Relaxed structures from a DFT study of these cases:
- an N dangling bond (backed by three Ga) with added OH near the interface of Al2O3 on GaN(0001)
- an N dangling bond (backed by three Ga) near the interface of Al2O3 on GaN(0001)

They can include metastable forms and reference structures, such as a clean host or a free molecule. Learned potentials proposed many of the starting structures, and made any amorphous part.

A periodic cell (Al52Ga75H4N75O80, charge +1, net moment 1 μB), relaxed in r2SCAN:
286
Lattice="11.4785 0 0 -0.4415 11.47 0 -0.3313 -0.3754 23.6772" pbc="T T T"
N 7.87 5.505 0.047
N 0.79 10.091 0.024
N 8.74 2.466 0.11
N 2.523 4.017 0.095
N 10.964 4.799 0.137
N 6.537 0.183 0.233
N 0.337 1.696 0.191
N 4.75 6.269 0.174
N 6.955 8.565 0.155
N 3.903 9.367 0.189
N 10.04 7.84 0.28
N 9.152 10.897 0.282
N 1.707 7.054 0.357
Ga 5.157 1.496 0.67
Ga 2.162 2.199 0.702
Ga 7.352 3.746 0.669
Ga 2.542 10.633 0.741
Ga 8.298 0.744 0.849
Ga 10.471 3.016 0.768
Ga 4.312 4.474 0.759
Ga 9.579 6.011 0.806
Ga 6.564 6.755 0.77
Ga 0.319 8.38 0.833
Ga 5.67 9.843 0.829
Ga 10.962 11.347 0.792
Ga 1.218 5.212 0.865
Ga 3.533 7.588 0.87
Ga 8.678 9.095 0.881
N 5.186 1.446 2.667
N 2.114 2.204 2.677
N 10.504 2.975 2.723
N 7.398 3.733 2.677
N 4.307 4.495 2.725
N 6.533 6.791 2.735
N 2.542 10.624 2.709
N 10.957 11.376 2.737
N 8.29 0.696 2.778
N 1.228 5.255 2.792
N 9.618 6.019 2.759
N 3.45 7.57 2.794
N 0.359 8.331 2.767
N 8.727 9.094 2.806
N 5.65 9.861 2.766
Ga 3.435 0.939 3.343
Ga 5.645 3.217 3.334
Ga 6.511 0.192 3.369
Ga 0.356 1.7 3.36
Ga 8.729 2.488 3.371
Ga 2.557 3.969 3.381
Ga 10.936 4.746 3.406
Ga 7.844 5.5 3.362
Ga 4.776 6.267 3.376
Ga 1.677 7.044 3.411
Ga 10.06 7.804 3.394
Ga 6.959 8.571 3.406
Ga 3.874 9.37 3.388
Ga 0.8 10.116 3.404
Ga 9.182 10.888 3.397
N 6.52 0.184 5.318
N 3.425 0.937 5.304
N 0.349 1.694 5.319
N 8.743 2.471 5.328
N 5.646 3.225 5.296
N 2.543 3.981 5.335
N 7.851 5.518 5.314
N 4.763 6.289 5.323
N 10.065 7.809 5.342
N 6.969 8.59 5.348
N 3.869 9.361 5.334
N 0.786 10.106 5.347
N 9.187 10.883 5.344
N 10.941 4.748 5.355
N 1.665 7.044 5.353
Ga 4.318 4.498 5.938
Ga 11.391 -0.081 5.996
Ga 8.289 0.684 5.964
Ga 5.186 1.449 5.952
Ga 2.104 2.199 5.983
Ga 10.508 2.961 5.989
Ga 7.408 3.739 5.956
Ga 1.225 5.26 5.998
Ga 9.61 6.026 5.975
Ga 6.534 6.798 5.957
Ga 3.434 7.57 5.961
Ga 0.344 8.324 5.996
Ga 8.747 9.095 5.977
Ga 5.638 9.874 5.965
Ga 2.545 10.633 5.982
N -0.071 -0.097 7.948
N 8.296 0.668 7.914
N 5.177 1.449 7.895
N 2.098 2.197 7.939
N 10.522 2.949 7.945
N 7.418 3.738 7.903
N 4.316 4.509 7.876
N 9.61 6.02 7.921
N 6.545 6.813 7.897
N 3.428 7.572 7.904
N 0.349 8.311 7.944
N 8.768 9.089 7.923
N 5.635 9.881 7.908
N 2.535 10.628 7.927
N 1.219 5.258 7.964
Ga 8.741 2.449 8.549
Ga 5.64 3.231 8.511
Ga 4.772 6.298 8.496
Ga 6.982 8.614 8.522
Ga 3.867 9.361 8.546
Ga 6.515 0.201 8.56
Ga 3.427 0.929 8.591
Ga 0.353 1.665 8.639
Ga 2.575 3.975 8.551
Ga 10.907 4.746 8.588
Ga 7.847 5.525 8.566
Ga 1.68 7.053 8.584
Ga 10.069 7.786 8.594
Ga 0.793 10.081 8.62
Ga 9.197 10.877 8.582
N 5.634 3.254 10.431
N 4.782 6.32 10.412
N 6.989 8.666 10.448
N 6.49 0.249 10.502
N 3.403 0.926 10.539
N 8.743 2.449 10.482
N 2.603 3.974 10.507
N 7.816 5.534 10.521
N 10.072 7.753 10.541
N 3.855 9.374 10.48
N 9.22 10.885 10.523
N 0.349 1.634 10.628
N 10.877 4.744 10.557
N 1.698 7.029 10.56
N 0.804 10.018 10.576
Ga 1.226 5.216 11.01
Ga 7.394 3.721 11.053
Ga 4.378 4.558 11.076
Ga 6.51 6.869 11.077
Ga 3.488 7.587 11.094
Ga 8.772 9.11 11.098
Ga 5.632 9.924 11.068
Ga 8.281 0.669 11.183
Ga 5.149 1.522 11.174
Ga 2.127 2.213 11.213
Ga 10.477 2.928 11.151
Ga 2.539 10.612 11.209
Ga 9.536 6.022 11.284
Ga 0.34 8.239 11.261
Ga -0.511 11.271 11.302
H 8.316 0.595 12.714
O 1.109 5.033 12.838
O 6.579 7.39 12.834
O 4.793 1.942 12.942
O 7.32 3.37 12.87
O 4.777 4.786 12.91
O 3.875 7.507 12.89
O 9.071 8.961 12.919
O 5.328 10.002 12.877
O 1.838 2.459 13.045
O 10.398 3.01 13.079
O 9.035 6.135 13.132
O -0.251 10.703 13.086
O 2.553 10.84 13.082
O 0.227 7.856 13.159
Al 5.606 3.315 13.742
Al 8.136 7.674 13.668
Al 0.512 3.596 13.797
Al 5.289 8.388 13.81
Al 8.729 2.908 13.885
Al 4.024 6.066 13.924
Al 0.841 6.383 13.937
Al 4.158 10.906 13.94
Al 10.564 9.2 14.072
Al 1.13 11.146 14.294
Al 2.845 2.407 14.529
O 8.655 1.334 14.742
O -0.282 5.241 14.83
O 2.423 6.208 14.768
O 6.96 8.631 14.849
Al 9.346 5.743 14.914
O 5.54 0.473 15.007
O 4.121 3.61 14.983
O 4.235 9.426 14.966
O 0.41 0.795 15.148
O 5.079 6.865 15.061
O 9.657 7.633 15.094
O 3.049 0.744 15.204
O 6.656 2.983 15.218
O 8.984 4.022 15.18
O 0.714 9.637 15.225
O 9.437 10.243 15.208
Al 10.14 0.498 15.36
O 1.363 3.149 15.361
Al 7.027 1.179 15.588
O 7.529 5.951 15.63
Al 7.953 9.65 15.942
Al 6.501 7.324 16.122
Al 7.468 4.228 16.278
Al 4.504 0.845 16.493
Al 2.414 6.493 16.518
Al 0.618 1.961 16.621
Al -0.168 5.055 16.638
O 7.258 11.107 16.561
Al 4.354 3.969 16.713
Al 4.061 9.165 16.655
O 10.325 1.402 16.849
O 9.722 5.836 16.941
O 0.75 6.468 16.949
O 2.574 8.222 16.855
Al 0.977 9.133 16.886
Al 9.624 7.622 17.014
O 7.969 8.276 17.074
O 6.146 1.451 17.201
O 3.814 2.374 17.259
O 5.327 8.075 17.34
O 5.932 4.533 17.351
O 3.244 5.22 17.407
O 10.773 8.918 17.428
O -0.05 3.524 17.486
O 3.969 10.761 17.455
O 8.508 3.821 17.761
Al 9.584 2.468 18.014
Al 7.151 0.391 18.08
O 1.513 1.378 18.089
O 1.556 9.869 18.477
Al 9.062 5.363 18.674
O 8.496 1.211 18.765
Al 3.293 2.325 18.944
O 9.698 7.248 18.978
Al 5.072 7.692 19.051
Al 10.256 9.3 19.113
Al 1.523 -0.01 19.202
Al 5.903 4.647 19.176
O 2.123 3.675 19.3
Al 4.087 10.671 19.349
O 5.899 10.822 19.251
O -0.634 11.015 19.328
Al 0.31 3.479 19.376
O 10.723 4.972 19.386
Al 2.952 5.306 19.357
O 4.672 6.024 19.393
O 3.745 8.827 19.432
O 8.671 10.133 19.356
O 10.577 2.198 19.505
O 1.694 6.643 19.501
O 3.389 0.617 19.6
O 4.817 3.273 19.646
Al 1.944 8.453 19.627
Al 9.861 0.512 19.677
O 7.546 5.216 19.695
Al -0.206 6.666 19.798
O 6.482 8.121 19.942
Al 7.099 9.712 19.868
O 0.115 8.506 20.086
O 1.577 -0.263 21.14
O 3.16 5.035 21.223
O 0.54 3.654 21.3
O 3.977 10.64 21.329
O 9.317 0.642 21.414
O 6.718 2.09 21.356
Al 5.226 2.959 21.526
O 5.827 4.777 21.536
O 10.645 6.304 21.489
O 2.037 8.679 21.473
O 3.397 2.294 21.561
O 8.967 3.86 21.587
Al 7.612 5.141 21.631
O 7.221 9.778 21.643
Al 3.163 0.476 21.67
O 7.977 6.937 21.734
O 4.813 7.644 21.749
O 10.007 9.276 21.734
Al 0.441 9.627 21.742
Al 8.34 2.143 21.891
Al 2.232 3.668 21.875
Al 10.612 4.536 21.927
Al 6.607 8.086 21.882
Al 4.487 5.888 21.98
Al 3.68 9.027 22.007
Al 9.586 7.54 22.125
Al 8.747 10.494 22.138
H 1.679 7.271 22.158
O 1.521 6.405 22.623
H -0.016 1.303 22.847
H 6.242 -0.219 22.889
N 3.091 0.516 23.655
N 5.257 2.877 23.658

A periodic cell (Al52Ga75H4N75O80, charge +1, net moment 1 μB), relaxed in r2SCAN:
286
Lattice="11.4785 0 0 -0.4415 11.47 0 -0.3313 -0.3754 23.6772" pbc="T T T"
N 7.87 5.498 0.047
N 0.796 10.077 0.036
N 8.737 2.455 0.115
N 2.52 4.007 0.081
N 10.958 4.784 0.144
N 6.537 0.177 0.236
N 0.336 1.685 0.194
N 4.755 6.267 0.156
N 6.957 8.566 0.163
N 3.906 9.369 0.184
N 10.052 7.827 0.28
N 9.155 10.89 0.284
N 1.7 7.028 0.366
Ga 5.158 1.488 0.669
Ga 2.16 2.189 0.699
Ga 7.355 3.74 0.67
Ga 4.311 4.47 0.745
Ga 2.542 10.626 0.739
Ga 8.299 0.731 0.85
Ga 10.468 3.002 0.77
Ga 9.579 6.005 0.808
Ga 6.566 6.754 0.767
Ga 3.518 7.586 0.835
Ga 0.334 8.364 0.847
Ga 5.668 9.838 0.83
Ga 10.967 11.332 0.793
Ga 1.216 5.197 0.862
Ga 8.687 9.085 0.88
N 5.184 1.44 2.667
N 2.113 2.197 2.676
N 10.5 2.966 2.727
N 7.397 3.726 2.678
N 4.305 4.489 2.714
N 6.531 6.785 2.733
N 2.54 10.617 2.71
N 10.955 11.369 2.741
N 8.288 0.687 2.78
N 1.225 5.242 2.794
N 9.615 6.012 2.762
N 3.441 7.56 2.77
N 0.353 8.325 2.784
N 8.726 9.086 2.808
N 5.646 9.854 2.769
Ga 3.434 0.93 3.341
Ga 5.642 3.212 3.33
Ga 6.508 0.184 3.369
Ga 0.354 1.692 3.36
Ga 8.726 2.479 3.372
Ga 2.558 3.96 3.378
Ga 10.933 4.738 3.406
Ga 7.841 5.495 3.361
Ga 4.768 6.266 3.363
Ga 1.674 7.036 3.405
Ga 10.057 7.798 3.398
Ga 6.957 8.566 3.403
Ga 3.87 9.357 3.379
Ga 0.797 10.109 3.406
Ga 9.181 10.88 3.397
N 6.517 0.178 5.319
N 3.423 0.929 5.303
N 0.346 1.687 5.32
N 8.739 2.464 5.33
N 5.643 3.219 5.294
N 2.543 3.973 5.333
N 7.847 5.511 5.315
N 4.759 6.284 5.316
N 10.06 7.801 5.348
N 6.965 8.583 5.347
N 3.865 9.352 5.329
N 9.183 10.876 5.347
N 10.937 4.741 5.356
N 1.663 7.036 5.351
N 0.783 10.1 5.35
Ga 4.316 4.494 5.934
Ga 11.388 -0.088 5.996
Ga 8.286 0.677 5.966
Ga 5.184 1.444 5.95
Ga 2.102 2.192 5.982
Ga 10.505 2.955 5.988
Ga 7.404 3.733 5.957
Ga 1.222 5.253 5.995
Ga 9.606 6.019 5.976
Ga 6.529 6.792 5.955
Ga 3.431 7.562 5.957
Ga 0.342 8.316 5.994
Ga 8.742 9.088 5.979
Ga 5.633 9.867 5.963
Ga 2.542 10.625 5.98
N -0.074 -0.104 7.949
N 8.292 0.661 7.917
N 5.175 1.443 7.895
N 2.096 2.19 7.939
N 10.519 2.942 7.945
N 7.415 3.732 7.904
N 4.316 4.504 7.874
N 9.607 6.013 7.923
N 6.542 6.807 7.896
N 3.426 7.566 7.902
N 0.347 8.304 7.944
N 8.765 9.083 7.925
N 5.632 9.876 7.907
N 2.532 10.621 7.925
N 1.217 5.251 7.962
Ga 5.637 3.224 8.512
Ga 2.574 3.969 8.549
Ga 4.771 6.292 8.495
Ga 6.978 8.609 8.523
Ga 3.865 9.353 8.546
Ga 6.512 0.196 8.565
Ga 3.426 0.921 8.59
Ga 0.349 1.658 8.637
Ga 8.739 2.442 8.551
Ga 10.906 4.739 8.589
Ga 7.844 5.52 8.567
Ga 1.678 7.046 8.584
Ga 10.066 7.779 8.595
Ga 0.79 10.073 8.619
Ga 9.195 10.871 8.584
N 5.631 3.248 10.433
N 4.78 6.316 10.411
N 6.985 8.663 10.448
N 6.484 0.248 10.509
N 3.401 0.918 10.538
N 8.742 2.444 10.484
N 2.602 3.97 10.502
N 7.814 5.528 10.522
N 10.069 7.746 10.54
N 3.853 9.368 10.478
N 9.217 10.879 10.524
N 0.345 1.627 10.623
N 10.876 4.738 10.557
N 1.697 7.023 10.559
N 0.801 10.011 10.575
Ga 1.225 5.211 11.011
Ga 7.393 3.715 11.054
Ga 4.375 4.554 11.077
Ga 6.508 6.865 11.08
Ga 3.486 7.583 11.095
Ga 8.769 9.105 11.099
Ga 5.628 9.921 11.074
Ga 8.278 0.664 11.187
Ga 5.139 1.521 11.185
Ga 2.122 2.207 11.202
Ga 10.478 2.923 11.153
Ga 2.536 10.605 11.211
Ga 9.535 6.016 11.287
Ga 0.337 8.232 11.263
Ga -0.513 11.265 11.304
H 8.316 0.588 12.718
O 1.116 5.027 12.838
O 6.582 7.387 12.835
O 7.319 3.357 12.87
O 4.786 4.792 12.906
O 3.877 7.507 12.89
O 9.071 8.956 12.918
O 5.319 10.002 12.881
O 4.757 1.967 12.951
O 1.839 2.446 13.028
O 10.406 3.004 13.08
O 9.038 6.127 13.134
O -0.251 10.7 13.086
O 2.551 10.828 13.081
O 0.227 7.846 13.157
Al 5.61 3.325 13.748
Al 8.139 7.668 13.671
Al 0.526 3.587 13.799
Al 5.29 8.389 13.815
Al 8.736 2.906 13.884
Al 4.029 6.066 13.923
Al 0.844 6.376 13.941
Al 4.149 10.902 13.956
Al 10.564 9.193 14.076
Al 1.131 11.132 14.296
Al 2.881 2.393 14.489
O 8.665 1.335 14.742
O -0.271 5.228 14.835
O 2.429 6.204 14.766
O 6.959 8.632 14.845
Al 9.354 5.739 14.92
O 5.553 0.478 14.999
O 4.129 3.621 14.983
O 4.243 9.426 14.98
O 5.081 6.865 15.06
O 9.654 7.636 15.088
O 3.074 0.732 15.19
O 0.428 0.779 15.165
O 6.657 2.985 15.22
O 8.98 4.022 15.175
O 0.713 9.62 15.221
O 9.439 10.248 15.205
O 1.399 3.127 15.34
Al 10.152 0.5 15.365
Al 7.037 1.181 15.586
O 7.526 5.951 15.629
Al 7.955 9.652 15.934
Al 6.503 7.326 16.122
Al 7.466 4.231 16.276
Al 4.517 0.849 16.492
Al 2.42 6.507 16.511
Al 0.644 1.973 16.617
O 7.264 11.109 16.557
Al 4.348 3.976 16.715
Al -0.158 5.077 16.652
Al 4.069 9.17 16.672
O 10.339 1.43 16.84
O 9.72 5.837 16.919
O 0.746 6.513 16.917
O 2.585 8.229 16.853
Al 0.973 9.113 16.885
Al 9.617 7.625 17.016
O 7.963 8.281 17.067
O 6.156 1.455 17.2
O 3.82 2.377 17.261
O 5.328 8.058 17.344
O 5.926 4.537 17.36
O 3.234 5.229 17.416
O 10.763 8.927 17.421
O 0.014 3.538 17.468
O 3.98 10.771 17.459
O 8.511 3.825 17.756
Al 9.57 2.463 18.012
Al 7.154 0.386 18.077
O 1.531 1.404 18.114
O 1.547 9.869 18.472
Al 9.064 5.371 18.666
O 8.499 1.206 18.762
Al 3.282 2.317 18.94
O 9.68 7.239 18.949
Al 5.074 7.689 19.058
Al 10.265 9.316 19.105
Al 1.528 -0.009 19.212
Al 5.901 4.638 19.187
O 5.91 10.819 19.248
O 10.747 4.981 19.318
O -0.632 11.03 19.306
Al 0.315 3.486 19.358
O 2.142 3.688 19.353
Al 2.935 5.332 19.351
O 4.658 6.019 19.435
O 3.755 8.832 19.409
O 8.679 10.134 19.363
Al 4.1 10.671 19.359
O 10.574 2.212 19.491
O 1.683 6.65 19.489
O 3.392 0.612 19.607
Al 1.943 8.464 19.636
Al 9.867 0.518 19.679
O 4.807 3.274 19.662
O 7.548 5.213 19.695
Al -0.228 6.67 19.789
O 6.488 8.12 19.941
Al 7.107 9.71 19.869
O 0.098 8.494 20.079
O 1.556 -0.24 21.148
O 0.524 3.658 21.294
O 3.071 5.137 21.314
O 4.009 10.657 21.332
O 9.33 0.639 21.416
O 6.718 2.055 21.353
O 10.517 6.25 21.419
O 2.064 8.768 21.417
Al 5.237 2.931 21.534
O 5.829 4.755 21.527
O 3.402 2.295 21.564
O 8.956 3.836 21.587
Al 7.621 5.141 21.628
O 7.227 9.783 21.644
Al 3.162 0.467 21.666
O 7.951 6.939 21.749
O 4.818 7.654 21.747
O 10.013 9.264 21.744
Al 0.47 9.598 21.752
Al 8.337 2.126 21.896
Al 2.221 3.638 21.858
Al 10.593 4.522 21.94
Al 6.605 8.1 21.891
Al 4.528 5.896 21.964
Al 3.674 9.038 21.999
Al 9.574 7.532 22.125
Al 8.762 10.487 22.137
H 2.016 6.211 22.192
O 1.183 6.526 22.599
H -0.016 1.286 22.85
H 6.24 -0.226 22.891
N 3.092 0.51 23.655
N 5.26 2.869 23.655

A periodic cell (Al52Ga75H4N75O80, charge +2), relaxed in r2SCAN:
286
Lattice="11.4785 0 0 -0.4415 11.47 0 -0.3313 -0.3754 23.6772" pbc="T T T"
N 7.868 5.498 0.05
N 0.794 10.076 0.037
N 8.734 2.456 0.115
N 2.519 4.009 0.077
N 10.954 4.785 0.141
N 6.535 0.178 0.235
N 0.334 1.686 0.193
N 4.756 6.266 0.155
N 6.957 8.566 0.164
N 3.905 9.37 0.182
N 10.049 7.828 0.281
N 9.153 10.892 0.284
N 1.703 7.03 0.358
Ga 5.154 1.489 0.666
Ga 2.158 2.19 0.693
Ga 7.351 3.741 0.667
Ga 4.308 4.472 0.741
Ga 2.539 10.626 0.735
Ga 8.296 0.733 0.846
Ga 10.465 3.003 0.766
Ga 9.576 6.006 0.806
Ga 6.565 6.755 0.765
Ga 3.521 7.587 0.832
Ga 0.328 8.366 0.844
Ga 5.666 9.839 0.826
Ga 10.964 11.334 0.79
Ga 1.211 5.193 0.857
Ga 8.684 9.087 0.878
N 5.184 1.439 2.666
N 2.113 2.196 2.673
N 10.501 2.966 2.725
N 7.397 3.726 2.679
N 4.305 4.488 2.712
N 6.531 6.785 2.732
N 2.54 10.616 2.709
N 10.956 11.369 2.74
N 8.288 0.687 2.779
N 1.225 5.242 2.79
N 9.616 6.011 2.762
N 3.441 7.559 2.768
N 0.354 8.324 2.782
N 8.727 9.086 2.807
N 5.646 9.854 2.767
Ga 3.434 0.928 3.339
Ga 5.644 3.211 3.328
Ga 6.509 0.183 3.367
Ga 0.355 1.691 3.358
Ga 8.727 2.478 3.37
Ga 2.56 3.958 3.375
Ga 10.934 4.737 3.405
Ga 7.842 5.494 3.359
Ga 4.77 6.265 3.361
Ga 1.676 7.035 3.404
Ga 10.058 7.796 3.397
Ga 6.959 8.565 3.401
Ga 3.871 9.355 3.377
Ga 0.798 10.108 3.404
Ga 9.182 10.88 3.395
N 6.518 0.177 5.317
N 3.423 0.929 5.301
N 0.347 1.687 5.319
N 8.74 2.464 5.328
N 5.643 3.219 5.292
N 2.543 3.973 5.329
N 7.848 5.511 5.314
N 4.76 6.284 5.314
N 1.664 7.035 5.35
N 10.061 7.801 5.346
N 6.966 8.583 5.346
N 3.866 9.351 5.327
N 0.783 10.099 5.348
N 9.185 10.876 5.346
N 10.938 4.741 5.355
Ga 5.183 1.445 5.948
Ga 4.316 4.495 5.933
Ga 11.388 -0.087 5.996
Ga 8.286 0.678 5.965
Ga 2.101 2.192 5.982
Ga 10.505 2.955 5.989
Ga 7.405 3.734 5.955
Ga 1.222 5.253 5.996
Ga 9.607 6.019 5.977
Ga 6.53 6.792 5.954
Ga 3.431 7.562 5.957
Ga 0.341 8.317 5.995
Ga 8.742 9.089 5.978
Ga 5.633 9.868 5.962
Ga 2.542 10.625 5.979
N -0.07 -0.106 7.948
N 8.296 0.659 7.915
N 5.177 1.441 7.891
N 2.099 2.189 7.937
N 10.523 2.94 7.945
N 7.419 3.729 7.901
N 4.318 4.502 7.872
N 9.61 6.011 7.922
N 6.545 6.805 7.894
N 3.428 7.564 7.9
N 0.349 8.302 7.944
N 8.768 9.081 7.924
N 5.634 9.874 7.905
N 2.535 10.619 7.924
N 1.22 5.25 7.961
Ga 5.642 3.222 8.511
Ga 4.774 6.289 8.497
Ga 6.982 8.605 8.524
Ga 3.868 9.35 8.547
Ga 6.516 0.193 8.563
Ga 3.43 0.919 8.592
Ga 0.354 1.656 8.642
Ga 8.743 2.44 8.552
Ga 2.577 3.967 8.552
Ga 10.909 4.737 8.593
Ga 7.848 5.517 8.569
Ga 1.681 7.044 8.586
Ga 10.07 7.776 8.598
Ga 0.794 10.07 8.623
Ga 9.199 10.868 8.586
N 5.635 3.247 10.428
N 4.784 6.314 10.41
N 6.988 8.662 10.446
N 6.49 0.245 10.503
N 3.404 0.916 10.536
N 8.747 2.44 10.482
N 2.606 3.968 10.502
N 7.817 5.527 10.521
N 10.073 7.744 10.541
N 3.855 9.366 10.476
N 9.224 10.876 10.523
N 0.35 1.625 10.624
N 10.879 4.737 10.556
N 1.7 7.022 10.558
N 0.805 10.008 10.576
Ga 1.226 5.21 11.017
Ga 7.395 3.715 11.057
Ga 4.378 4.552 11.081
Ga 6.51 6.864 11.086
Ga 3.488 7.582 11.1
Ga 8.77 9.105 11.106
Ga 5.63 9.92 11.078
Ga 8.28 0.664 11.189
Ga 5.143 1.521 11.183
Ga 2.126 2.207 11.212
Ga 10.48 2.923 11.16
Ga 2.538 10.605 11.218
Ga 9.537 6.015 11.296
Ga 0.339 8.231 11.272
Ga -0.51 11.267 11.313
H 8.329 0.569 12.718
O 1.116 5.03 12.839
O 6.587 7.389 12.835
O 4.77 1.961 12.942
O 7.322 3.353 12.866
O 4.791 4.79 12.905
O 3.882 7.505 12.889
O 9.075 8.955 12.919
O 5.321 10.002 12.88
O 1.839 2.45 13.033
O 10.405 3.005 13.079
O 9.041 6.126 13.134
O -0.247 10.702 13.088
O 2.553 10.828 13.082
O 0.23 7.846 13.157
Al 5.611 3.32 13.749
Al 8.143 7.668 13.679
Al 0.521 3.594 13.805
Al 5.294 8.389 13.819
Al 8.734 2.907 13.889
Al 4.033 6.063 13.926
Al 0.847 6.378 13.947
Al 4.151 10.903 13.957
Al 10.567 9.194 14.085
Al 1.134 11.134 14.306
Al 2.868 2.396 14.504
O 8.663 1.331 14.735
O -0.269 5.226 14.835
O 2.434 6.202 14.766
O 6.961 8.634 14.845
Al 9.356 5.739 14.924
O 5.551 0.481 14.998
O 4.128 3.619 14.98
O 4.245 9.427 14.979
O 5.085 6.865 15.059
O 9.654 7.636 15.087
O 3.071 0.73 15.189
O 0.427 0.778 15.173
O 6.661 2.985 15.217
O 8.982 4.022 15.178
O 0.711 9.617 15.22
O 9.439 10.249 15.206
O 1.392 3.13 15.345
Al 10.15 0.502 15.37
Al 7.037 1.181 15.586
O 7.529 5.954 15.627
Al 7.953 9.655 15.937
Al 6.504 7.328 16.125
Al 7.465 4.234 16.275
Al 4.517 0.85 16.492
Al 2.423 6.51 16.51
Al 0.638 1.978 16.625
O 7.264 11.113 16.559
Al 4.345 3.977 16.713
Al -0.154 5.082 16.652
Al 4.071 9.172 16.672
O 10.332 1.441 16.84
O 9.723 5.837 16.92
O 0.746 6.524 16.905
O 2.588 8.231 16.854
Al 0.972 9.106 16.885
Al 9.616 7.626 17.017
O 7.963 8.282 17.068
O 6.154 1.458 17.198
O 3.815 2.378 17.255
O 5.327 8.059 17.346
O 5.922 4.542 17.354
O 3.229 5.228 17.418
O 10.76 8.928 17.421
O 0.022 3.547 17.475
O 3.979 10.772 17.459
O 8.505 3.829 17.757
Al 9.558 2.465 18.018
Al 7.149 0.388 18.078
O 1.531 1.411 18.121
O 1.545 9.867 18.472
Al 9.061 5.373 18.666
O 8.492 1.206 18.767
Al 3.269 2.315 18.932
O 9.677 7.239 18.951
Al 5.072 7.69 19.058
Al 10.263 9.32 19.102
Al 1.526 -0.01 19.211
Al 5.897 4.639 19.178
O 5.907 10.819 19.249
O 10.739 4.98 19.33
Al 2.93 5.334 19.349
O -0.634 11.033 19.304
Al 0.311 3.486 19.36
O 2.141 3.689 19.367
O 4.655 6.019 19.439
O 3.753 8.831 19.417
O 8.679 10.136 19.372
Al 4.097 10.671 19.357
O 10.568 2.214 19.491
O 1.676 6.651 19.487
O 3.389 0.613 19.61
Al 1.94 8.464 19.636
Al 9.865 0.52 19.68
O 4.804 3.275 19.658
O 7.541 5.215 19.694
Al -0.233 6.672 19.791
O 6.485 8.121 19.944
Al 7.104 9.711 19.869
O 0.094 8.498 20.082
O 1.554 -0.242 21.149
O 0.519 3.654 21.298
O 3.064 5.145 21.318
O 4.007 10.658 21.335
O 9.33 0.642 21.419
O 6.711 2.049 21.359
O 10.519 6.255 21.426
O 2.058 8.761 21.422
Al 5.232 2.931 21.52
O 5.826 4.752 21.532
O 3.404 2.296 21.569
O 8.948 3.837 21.587
Al 7.616 5.141 21.618
O 7.223 9.784 21.646
Al 3.161 0.467 21.658
Al 0.465 9.597 21.746
Al 2.219 3.638 21.845
O 7.948 6.938 21.753
O 4.817 7.655 21.752
O 10.011 9.265 21.752
Al 8.333 2.126 21.891
Al 10.587 4.522 21.93
Al 6.602 8.101 21.886
Al 4.528 5.896 21.957
Al 3.672 9.038 21.991
Al 9.57 7.534 22.123
Al 8.758 10.488 22.133
H 2.025 6.217 22.188
O 1.188 6.521 22.601
H -0.019 1.286 22.847
H 6.236 -0.224 22.89
N 3.09 0.51 23.655
N 5.259 2.868 23.658
